At the r²SCAN level, the (100) face of Ga2Ti5Zn (I4/mmm, tetragonal) (7.9 Å film) shows an avg. NN distance rNN of 2.715 Å, a z_max − z_min of the slab's atomic positions of 6.222 Å and a minimum atomic pair distance r_min of 2.658 Å.

At the r²SCAN level, a Ba substitutional on Rb (Ba_Rb) in BeCl3Rb (C2/m, monoclinic) (1 in 6) shows an energy of substitution of 1.36 eV.

At the r²SCAN level, the (100) face of AuI6Tl (C2/m, monoclinic) (14.4 Å film) shows a computed direct band gap of 0.989 eV.

According to GGA-PBEsol, a neutral Li-on-Tl antisite in Na2LiTlCl6 (R3) (40-atom cell, from the pure elements) has a defect formation energy of 0.90 eV.

At the r²SCAN+rVV10 level, a Ti substitutional on Sc (Ti_Sc) in Li2MnS4Sc (P2/m, monoclinic) (1 in 4) shows a density of states within about 0.4 eV of the Fermi energy of 0.198 states/eV per atom, a spin polarization around the Fermi energy of 99.04 %, a total spin moment ms of the cell of 17 μ_B and a largest local magnetic moment (spin contribution) of 4.032 μ_B.

According to DFT-LDA, Ba2O4PbSr (Cmmm, orthorhombic) (remark: doubtful) has a hole effective mass mh* harmonically averaged over directions of 0.893 mₑ.

At the DFT-LDA level, Cr3CN (Cmcm) shows a density of states within about 0.4 eV of the Fermi energy of 0.872 states/eV per atom.

At the MGGAC level, AgKMgSe2 (P2/c, monoclinic) shows a hole effective mass mh* harmonically averaged over directions of 0.640 mₑ.

According to r²SCAN, CuPt4Rh5Ru10 (P3m1, trigonal) (far pair) (remark: doubtful) has an E_int of the pair (< 0 for attraction) of -0.002 eV.

According to TM, a neutral Ti-on-Sr antisite in Sr2ZrTiO6 (C2/m) (30-atom cell, from the pure elements) (remark: doubtful: it includes the strain energy of another functional's geometry) has a defect formation energy of 3.57 eV.

At the GGA-PBEsol level, a neutral Se vacancy defect (v_Se) (site 7 of 7) in MgSe7Zn6 (R3m, rhombohedral) (42-atom cell) shows a computed largest Eg near the Fermi energy of 1.426 eV and a computed occupied-unoccupied gap of 1.426 eV.

At the TASK level, a neutral O vacancy in Ac2MnO2Se2 (P-1) (28-atom cell) shows a total spin moment ms of the cell of 0.000 μ_B and a largest local magnetic moment (spin contribution) of 4.609 μ_B.

At the GGA-PBEsol level, a Ta substitutional on Zr (Ta_Zr) in CaMn4Si4Zr (P4/mmm, tetragonal) (1 in 4) shows an energy of substitution of 1.59 eV.

At the r²SCAN level, a neutral Os interstitial in BaOsCoO6 (P312) (27-atom cell) (remark: doubtful) shows a largest local magnetic moment (spin contribution) of 1.281 μ_B.

At the r²SCAN level, the (010) face of F6LuRb3 (C2/m, monoclinic) (6.6 Å film) shows an electron affinity of 0.92 eV.

At the HSE12 level, a vanadium substitutional on Ta in Mo2TaTi (P4/mmm, tetragonal) (1 in 8) shows a density of states within about 0.4 eV of the Fermi energy of 0.775 states/eV per atom.

According to vdW-DF2, CaNi8 (I4/mmm, tetragonal) has a density of states within about 0.4 eV of the Fermi energy of 1.603 states/eV per atom, a spin polarization around the Fermi energy of -44.79 % and a largest local magnetic moment (spin contribution) of 0.466 μ_B.

At the HSE level, a neutral F vacancy in alpha-cristobalite BeF2 (P41212) (48-atom cell) shows an average outward relaxation of the first-neighbor shell around the defect of -0.115 Å and a maximum host-atom displacement of 0.385 Å.

At the DD-r²SCANH level, ordered In0.125Al0.875N (Cm, monoclinic) shows a computed largest Eg near the Fermi energy of 5.452 eV and a computed occupied-unoccupied gap of 5.452 eV.

According to WC, a neutral Si vacancy defect (v_Si) (site 3 of 3) in a sheet of AsSi (36-atom cell) has an electron affinity of 4.61 eV.

At the GGA-PBEsol level, Bi substituting for Sb (site 2 of 4) in Al8As3Sb5 (Pm) (1 in 20) shows an energy of substitution of 0.51 eV.

At the r²SCAN+rVV10 level, the (001) face of MnPt6Ti5 (Immm, orthorhombic) (5.9 Å film) shows a magnetic moment per atom of 0.66 μB per atom.

At the optB86b-vdW level, a neutral Sb vacancy defect (Va_Sb) in Sb2Ti6V (P-62m, hexagonal) (27-atom cell) shows a density of states within about 0.4 eV of the Fermi energy of 1.175 states/eV per atom.

At the vdW-DF3-opt2 level, MgYZn (P-62m, hexagonal) shows a computed bandgap of 0.00 eV.